First-principles data

| Crystal | Symmetry | Method | Remark | Result |
|---|---|---|---|---|
| CoTl₂F₄ | C2/m | r2SCAN+U | - | average on-site plus induced spin moment μ_s per Co 3 μB |
| FeBi₂SbO₈ | Cmmm | r2SCAN meta-GGA | - | average on-site plus induced spin moment μ_s per Fe 4.07 μB |
| CrIn₂MnO₆ | P1 | r2SCAN+U | - | average on-site plus induced spin moment μ_s per Mn 4 μB; average on-site plus induced spin moment μ_s per Cr 3 μB |
| AgFeSb₆ | C2/m | r2SCAN meta-GGA | - | average on-site plus induced spin moment μ_s per Fe 0.69 μB |
| CoSrN₃ | C2/m | r2SCAN meta-GGA | With all its spins parallel, the crystal lies 80 meV per spin above this order in r2SCAN, which is far less than in the model. So its spins don't follow the model, and none of these values can be relied on | average on-site plus induced spin moment μ_s per Co 0.62 μB |
| FeCs₃S₃ | Cmce | r2SCAN meta-GGA | - | average on-site plus induced spin moment μ_s per Fe 4.71 μB |
| MoCo2Zn2 | Cmmm | r2SCAN meta-GGA | - | average on-site plus induced spin moment μ_s per Co 1.26 μB |
| Mg2Mn3O8 | R-3m | r2SCAN+U | - | average on-site plus induced spin moment μ_s per Mn 3 μB |
| VOBr₂ | Immm | r2SCAN+U+rVV10 | - | average on-site plus induced spin moment μ_s per V 1 μB |
| WFeMn₂O₆ | P1 | r2SCAN meta-GGA | - | average on-site plus induced spin moment μ_s per Fe 3.94 μB |
| Ga₄Ti₂Lu | I4/mmm | r2SCAN meta-GGA | - | average on-site plus induced spin moment μ_s per Ti 0.84 μB |
| VCrLi₂O₄ | C2/m | r2SCAN meta-GGA | - | average on-site plus induced spin moment μ_s per Cr 2.87 μB; average on-site plus induced spin moment μ_s per V 1.87 μB |